Simulation summary

r²SCAN+rVV10//rev-vdW-DF2 run on reaction Ir(acac)(CO)2* → Ir(acac)(CO)* + CO* on Ir(111) precovered with 2.5 acac per nm², 1.61 nm² cell, acac: acetylacetonate (remark: the same calculation in rev-vdW-DF2 missed its lab check on clean surfaces' barriers) finished: activation barrier from the adsorbed reactant = 0.14 eV, energy of the transition state relative to the gas-phase reactant = -1.94 eV, energy of the transition state less that on the clean surface, both relative to the gas = 1.28 eV
optB88-vdW//rev-vdW-DF2 run on N2O* dissociation into NO* + N* on the Ru(0001) surface at an acac coverage of 2.5 nm⁻², 1.59 nm² cell, acac: acetylacetonate (remark: the same calculation in rev-vdW-DF2 missed its lab check on clean surfaces' barriers) finished: activation barrier from the adsorbed reactant = 0.11 eV, reverse activation barrier from the separately adsorbed products = 1.94 eV, energy of the transition state relative to the gas-phase reactant = -1.31 eV
r²SCAN+rVV10//rev-vdW-DF2 run on the reaction C2H4* → 2 CH2* on Rh(100) (remark: the same calculation in rev-vdW-DF2 missed its lab check) finished: activation barrier from the adsorbed reactant = 1.15 eV, energy of the transition state relative to the gas-phase reactant = -0.51 eV
r²SCAN+rVV10//rev-vdW-DF2 run on reaction MoCp(CO)2(NO)* → MoCp(CO)2* + NO* on Mo(321) precovered with 1.8 (Cp) per nm², 1.67 nm² cell (remark: the same calculation in rev-vdW-DF2 missed its lab check on clean surfaces' barriers; an adsorbed state may be short-lived; the saddle has no imaginary mode on a rigid slab) finished: activation barrier from the adsorbed reactant = 1.02 eV